Crystal  Space group  Case  Theory  Calculated Eg [eV]
InNa5O4  Pmmn  (100) surface, t_film = 11.0 Å  HSE06  2.74
Ag4ZnIn2  C2/m  (100) surface, 11.9 Å film  WC  0.00
TaTiSi  P4/nmm  (101) surface, t_film = 9.6 Å  MVS  0.00
NbCo2Te3  P21/m  -  HSE06  0.00